Computed values

We ran r2SCAN molecular dynamics on the recoil ejection of HfCl from the surface of initially bare amorphous HfO2, then modified (added HCl: 0.8 per nm²) (kick along the outward normal to the group HfCl as a whole, which has 5 Hf-O bonds to the surface and whose Hf lies 2.21 Å below the highest atom, 1.19 nm² cell at 0 K, one trajectory after a recoil of 25.37 eV, the departing fragment being the kicked atoms with any ligands that hung on them, less any that have broken away) (remark: may be off, as the trajectory didn't conserve energy well; a learned potential made the glass) and found that its rise of the departing fragment (at 11.8 fs) is 0.56 Å, its rise of the departing fragment (at 22.3 fs) is 1.03 Å, its rise of the departing fragment (at 34.3 fs) is 1.52 Å, its rise of the departing fragment (at 47.8 fs) is 2.02 Å, its rise of the departing fragment (at 62.8 fs) is 2.51 Å and its rise of the departing fragment (at 80.8 fs) is 3.03 Å.